neutral Na atom interacting with a neutral Co atom in vacuum, lowest electronic state found, head-on collision, by centre-of-mass energy | scalar-relativistic r²SCAN (remark: not checked against measurements; r2SCAN's free Co atom has a configuration that isn't the lowest in CCSD(T)) | internuclear separation at closest approach for E = 1 eV: 1.761 Å | internuclear separation at closest approach for E = 3 eV: 1.587 Å | internuclear separation at closest approach for E = 10 eV: 1.337 Å | internuclear separation at closest approach for E = 30 eV: 1.099 Å | internuclear separation at closest approach for E = 100 eV: 0.849 Å
the gas-phase dissociative ionization e⁻ + Si3H8 → Si2H5⁺ + SiH3 + 2 e⁻ | CCSD(T)//ωB97X-D3(BJ) (remark: not checked against measurements) | Eth (thermochemical, 0 K): 10.82 eV
PF₃* → PF₂* + F* on Ru/Si-terminated RuSi(110) with the CsCl structure | r²SCAN+rVV10//rev-vdW-DF2 (remark: the same calculation in rev-vdW-DF2 missed its lab check) | activation energy from the adsorbed reactant: 1.37 eV | TS energy vs. gas-phase reactant: -0.52 eV
•Ga≡N3 defect near the interface of Si₃N₄ on polar-face GaN, 0.6 Å into the GaN from interface 1, the Ga face, (0001), of GaN against Si3N4, total charge 0, reaction: Ga• + H2 → Ga-H + H | RPBE + transition-state theory with a kT/h prefactor (remark: one path at one site in one model; a route with other bond changes is lower; the released atom ends up bonded, not free; an end point may not be fully relaxed; not checked against measurements) | log10(k_rev/s⁻¹) with zero-point energy correction at 125 °C: 10.8 | log10(k_rev/s⁻¹) with zero-point energy correction at 400 °C: 11.9
amorphous SiOCN containing 11 atomic percent hydrogen (modeled as Si₄₀O₄₀N₁₈C₁₀H₁₄), one HCl molecule, at one cell's lowest site, centred 3.17 Å from the nearest atom of the undisturbed glass, closest contact H to N 1.87 Å, at rest | r²SCAN+rVV10 (remark: the glass is a bond-switching model; for the intact gas, which may also react with the glass) | largest harmonic wavenumber of the guest species with the host immobilized: 2320 cm⁻¹ | 2nd highest harmonic frequency of the guest (host atoms fixed): 630 cm⁻¹ | guest harm. vib. freq. (3rd highest, glass fixed): 600 cm⁻¹ | 4th highest harmonic frequency from the guest-only partial Hessian: 100 cm⁻¹ | 5th highest harmonic frequency from the guest-only partial Hessian: 50 cm⁻¹ | 6th highest harmonic frequency from the guest-only partial Hessian: 40 cm⁻¹
initially bare Pt(110), after adsorbing 1.1 Cl per nm², 0.87 nm² cell | r²SCAN+rVV10 (remark: its electronic state is in doubt; r2SCAN+rVV10's magnetism here may be an artefact; this method missed its lab check on level shifts) | electron work function: 5.51 eV | work function change upon surface modification: 0.17 eV
atomic Si adsorbed on Co/Si-terminated CoSi(100) | RPBE//rev-vdW-DF2 (remark: the same calculation in rev-vdW-DF2 missed its lab check) | energy of formation from SiH₄(g) and H₂(g): -0.05 eV
elementary step NH₃* + O* → NH₂* + OH* on Ru(0001) | rev-vdW-DF2 (remark: not checked against measurements) | reaction energy with each species adsorbed separately: 0.55 eV
the aqueous cleavage of the Si-Si bond of Si(SiH3)F2-SiH3 (a cluster model of silicon) by two HF, 3 further explicit waters, etchant at 1 mol/L, its parts already together, associative path | ωB97M-V/C-PCM//B3LYP-D4 (remark: this method missed its lab check; the change with temperature is unreliable) | base-10 logarithm of the per-bond Eyring rate in s⁻¹ at 80 °C and a pre-associated etchant concentration of 1 mol L⁻¹: -4.3
O vacancy near the interface of monoclinic-phase HfO₂(001) on an amorphous SiO₂ layer, 3.5 Å into the monoclinic HfO2 from interface 2, at a site bonded to 3 Hf | HISS (remark: one site in one model; a nearby site is lower; a lower state of another sort isn't counted; the same calculation in HSE06 missed its lab check) | effective U for charge state 0: 1.44 eV
otherwise hydrogen-terminated 4H-SiC(0001) surface with steps one bilayer high, reaction SiH2(g) + CH3* → CH2(SiH3)* (insertion in a surface bond) at a surface C atom at a step's edge, a neighbouring C bears H, 2.62 nm² cell | ωB97M-V//r²SCAN+rVV10 (remark: not checked against measurements; a structure isn't fully relaxed) | E_ads of the unreacted molecule (negative = bound): -0.63 eV | energy change on going from the separated reactants to the product: -2.25 eV
K single atom + 21.8° 5/7 tilt GB (B-B bonds) in free-standing h-BN monolayer | HSE06+rVV10 on r²SCAN+rVV10 geometries (remark: the same calculation in r2SCAN+rVV10 missed its lab check) | binding energy at the global-minimum site with respect to the free atom, positive if bound: 0.39 eV | transition-state energy relative to the isolated atom, for passage through the sheet: 8.12 eV | lowest-energy-site energy with respect to an adatom on the pristine monolayer: -0.20 eV | transition-state energy for passing through the sheet, relative to an adatom on the pristine sheet: 8.31 eV
beta-silicon nitride, gold interstitial, in its lowest form at each charge | HSE (remark: the supercell may bias an open shell's anisotropy; not checked against measurements) | algebraically smallest eigenvalue of Pij, the elastic dipole tensor, in the 0 charge state (positive if the crystal expands): 4.7 eV | intermediate principal elastic dipole component, charge 0 (sign convention: positive = expansive): 10.0 eV | P1 in the 0 charge state (elastic dipole principal values ordered P1 ≥ P2 ≥ P3, positive for dilatation of the crystal): 10.0 eV
amorphous In-Ga oxide (In:Ga = 2:1), O atom (bonded to 1 In and 2 Ga at 1.83 to 2.12 Å), defect-free, quenched sample 2 | LAK on r²SCAN geometries (remark: such values missed their lab check; a learned potential made the glass) | ¹⁷O quadrupole coupling C_Q (eQV_zz/h): 5.41 MHz
amorphous InGaZnO₄, O atom (bonded to 2 In and 2 Zn; 3.80 Å from the defect) at interstitial H (charge +1; as a hydroxyl; nearest metals Ga at 2.3 Å, Zn at 2.6 Å, In at 2.8 Å, In at 2.9 Å and In at 3.0 Å) | r²SCAN (remark: not checked against measurements; a learned potential made the glass; includes a lasting rearrangement of the glass; without the cell's charged background, about 0.2 eV higher per unit of positive charge; with the core hole its sign may differ) | initial-state O 1s core-level binding energy shift relative to the O average in the defect-free film: -0.51 eV | initial-state contribution to the O 1s binding energy shift, referenced to the same atom with no defect present: -0.43 eV
amorphous In-Ga-Zn oxide (In:Ga:Zn = 2:1:3), O atom (bonded to 3 In; to 3 In and 1 Zn without the defect; 3.38 Å from the defect) at interstitial H (charge -1; as a hydroxyl; nearest metals Zn at 2.5 Å, Zn at 2.5 Å, Zn at 2.6 Å, In at 2.7 Å and In at 2.7 Å) | r²SCAN (remark: such values missed their lab check; a learned potential made the glass; metals trap two of the electrons, and in HSE06 such forms are almost never as stable as charge +1; includes a lasting rearrangement of the glass) | ¹⁷O quadrupole coupling C_Q (eQV_zz/h): 4.05 MHz | electric field gradient asymmetry parameter: 0.34
amorphous HfO₂ with 6.7 OH/nm², reaction O-[C4H12NSi]* + Hf(MeCp)2Me(OMe) → O-Hf(MeCp)2(OMe)* + [C4H12NSi]Me (Hf(MeCp)2Me(OMe) = methoxo(methyl)bis(methylcyclopentadienyl)hafnium) at a full inhibitor layer of bis(dimethylamino)dimethylsilane (bound by SiMe2(NMe2)2 + H* → SiC4H12N* + C2H7N; 1.7 per nm²), less one molecule per cell,, 1.19 nm² cell, gas at 10 Pa | transition-state theory on HSE06-D3(BJ)//r²SCAN+rVV10 (remark: not checked against measurements; an unconfirmed saddle; one patch of a glass that a learned potential made; other bonds change too; with estimated vibrations) | log10 of the net turnover frequency in s⁻¹ at 150 °C, neglecting competing reactions: -28.7 | log10 of the net turnover frequency in s⁻¹ at 250 °C, neglecting competing reactions: -21.5 | log10 of the net turnover frequency in s⁻¹ at 350 °C, neglecting competing reactions: -18.5
non-crystalline In-Zn oxide of metal composition In:Zn = 1:3, O atom (bonded to 3 Zn; to 1 In and 3 Zn without the defect; 1.82 Å from the defect) at interstitial H (charge -1; as a hydroxyl; nearest metals Zn at 2.6 Å, In at 2.7 Å, In at 2.8 Å, Zn at 2.9 Å and Zn at 2.9 Å) | r²SCAN (remark: not checked against measurements; a learned potential made the glass; it may ionize in a larger cell; metals trap two of the electrons, and in HSE06 such forms are almost never as stable as charge +1; without the cell's charged background, about 0.2 eV higher per unit of positive charge; with the core hole its sign may differ) | initial-state O 1s core-level binding energy shift relative to the O average in the defect-free film: -0.48 eV | initial-state contribution to the O 1s binding energy shift, referenced to the same atom with no defect present: -0.59 eV
Bi₃Ni in Pnma, r2SCAN structure, axes b < a < c | r²SCAN + spin-orbit coupling (remark: without dispersion, so weakly bound layers or chains may lie too far apart) | specific Sharvin conductance, (111) plane: 0.350 ×10¹⁵ S/m²
CH2NH adsorbed on Rh(111) | detailed balance with unit sticking on rev-vdW-DF2 (remark: this method missed its lab check on binding energies) | lg(k_des/s⁻¹) at T = 200 °C: 0.1 | lg(k_des/s⁻¹) at T = 300 °C: 3.2 | lg(k_des/s⁻¹) at T = 400 °C: 5.3
N_O in amorphous In-Ga-Zn-O (In:Ga:Zn = 5:1:6), at an O site originally bonded to Zn at 1.91 Å, Zn at 1.93 Å, Zn at 1.94 Å, Zn at 1.98 Å | r²SCAN (remark: a learned potential made the glass; not checked against measurements, and a related check on crystals missed; the RPA puts such levels lower in energy; one site in one model) | E_CBM - E(-1/+1): 0.77 eV
amorphous In-Ga-Zn oxide (In:Ga:Zn = 1:3:6), O atom (neighbours Ga at 1.84 Å (which has 4 O), Ga at 1.90 Å (4 O), Zn at 2.12 Å (4 O)), defect-free, quenched sample 2, 1 eV broadening, energy scale calibrated to ZnO's measured peak | r²SCAN with a full core hole (remark: such values missed their lab check; a learned potential made the glass) | O K-edge XANES onset energy at σ = 0.25 Mb: 532.54 eV | spectral centroid Ec of the oxygen K-edge absorption in the range 528 to 548 eV: 538.38 eV | oxygen K-shell absorption peak energy Ep (only peak): 534.6 eV
H interstitial near the interface between HfO₂/SiO₂ and Si₀.₇₅Ge₀.₂₅(001) strained to Si, 6.6 Å into the Si0.75Ge0.25 from interface 4, the lower (001) face of Si0.75Ge0.25 against SiO2, bonded to 2 Si at charge +1, bonded to 1 Si at charge -1 | HSE (remark: one site in one model; this method missed its lab check) | Fermi contact coupling of 29Si at the atom carrying the most spin, charge state 0: -151.4 MHz
silicon, cobalt interstitial | r²SCAN with HSE06 band edges (remark: a lower state may be missing) | zero-phonon line for hole capture in charge state 0: 0.79 eV | lattice relaxation energy for hole capture by the 0 charge state: 0.09 eV | 300 K emission peak width (FWHM) for capture of a VBM hole by the 0 charge state: 0.16 eV